Formula	Symmetry	Method	Average Ca Bader charge [e]	Average Ce Bader charge [e]	Average U Bader charge [e]	Average As Bader charge [e]
monoclinic Ca3Ce2UAs6	C2/m	r2SCAN+rVV10	1.44	1.67	1.77	-1.57